DFT results

DFT (PBEsol) predicts that CsCl-type CoSi (under biaxial strain of -3% in the (001) plane) has a density of states within about 0.2 eV of the Fermi level of 0.551 states/eV per atom, a mean Fermi velocity of 3.782 10⁵ m/s, a spin polarisation near the Fermi level of -13.44 %, a largest spin moment on one atom of 0.450 μB and a mean in-plane stress, positive in tension of -0.414 GPa.
DFT (PBEsol) gives HfFeRhAl [F-43m] a density of states within about 0.2 eV of the Fermi level of 0.095 states/eV per atom, a shear modulus (Hill average) of 110.4 GPa, a Young's modulus (Hill average) of 280.4 GPa, an elastic constant C11 of 359.0 GPa, an elastic constant C12 of 125.7 GPa and an elastic constant C44 of 106.4 GPa.
vdW-DF-cx gives Rh2Co3 [I4/mmm] a density of states within about 0.2 eV of the Fermi level of 1.363 states/eV per atom, a spin polarisation near the Fermi level of -19.22 % and a largest spin moment on one atom of 1.613 μB.
HSE06 hybrid DFT gives In2LaPt [Cmcm] a density of states within about 0.2 eV of the Fermi level of 0.464 states/eV per atom.
BLYP gives IrRhGe4 [P4/mmm] (cell parameters taken from IrRhSn4) a density of states within about 0.2 eV of the Fermi level of 0.639 states/eV per atom.
r2SCAN meta-GGA predicts that Au2GaPb2 [Cmc21] has a density of states within about 0.2 eV of the Fermi level of 0.279 states/eV per atom.
r2SCAN meta-GGA predicts that Ir3TiAl4 [P2/m] (on the lattice of Ir3CuAl4) has a density of states within about 0.2 eV of the Fermi level of 0.341 states/eV per atom.
r2SCAN meta-GGA predicts that TiBi2AlO6 [R3] has a density of states within about 0.2 eV of the Fermi level of 0.265 states/eV per atom.
rVV10 predicts that PdNb2S6 [C2/m] (-2% uniaxial deformation along [010]) has a density of states within about 0.2 eV of the Fermi level of 0.171 states/eV per atom, an energy relative to the unstrained cell of 3.772 meV/atom and a uniaxial stress, positive in tension of -3.068 GPa.
HSE06 hybrid DFT predicts that MgPtGa [I4mm] has a density of states within about 0.2 eV of the Fermi level of 0.223 states/eV per atom and a mean Fermi velocity of 10.34 10⁵ m/s.
HSE12s gives NiAgCuAl [Pmmm] a density of states within about 0.2 eV of the Fermi level of 0.283 states/eV per atom and a mean Fermi velocity of 9.207 10⁵ m/s.
DFT (PBEsol) gives Nb (-3% uniaxial deformation along [001]) a density of states within about 0.2 eV of the Fermi level of 1.515 states/eV per atom, a mean Fermi velocity of 5.530 10⁵ m/s, an energy relative to the unstrained cell of 7.922 meV/atom and a uniaxial stress, positive in tension of -4.510 GPa.